formula & theory & surface free energy [J m-2] & threshold chemical potential for clearing [eV] & distance in Δμ to the closest phase boundary [eV] \\
\hline
germanium in silicon (001) strained by −1% and exposed to arsenic at Δμ = −0.3 eV & LDA & 0.704 & -0.947 & 0.65 \\